Simulation summary

The band of the Ge-H stretch of GeH bonded to two Ge and Si (one mode per cell) at the reacting site after the step Si-H* + Hf(NMe2)4 → Si-Hf(NMe2)3* + HNMe2 on H-saturated Si$_{0.5}$Ge$_{0.5}$(100)-(2×1) with one H per dimerized surface atom (computational cell 1.2 nm² in area) was studied in r2SCAN+rVV10 (remark: one random arrangement of the alloy; the product may have lower forms), where its ⟨d⟩ of the stretching bonds equals 1.549 Å and its Cartesian force constant of the bonded pair projected onto the bond axis equals 14.3 eV/Å².

Within r2SCAN+rVV10//rev-vdW-DF2, the reaction Rh(EtCp)(chd)(g) + 26 H2O(g) → Rh(s) + 13 CO2(g) + 69/2 H2(g) (chd: 1,3-cyclohexadiene) (remark: this method missed its lab check, putting depositions too far uphill) is found to have an electronic energy of reaction of 14.82 eV, a reaction Gibbs energy at 200 °C with all gaseous species at partial pressures of 1 bar of -1.76 eV, a reaction Gibbs energy at 300 °C with all gaseous species at partial pressures of 1 bar of -3.95 eV and a reaction Gibbs energy at 400 °C with all gaseous species at partial pressures of 1 bar of -6.23 eV.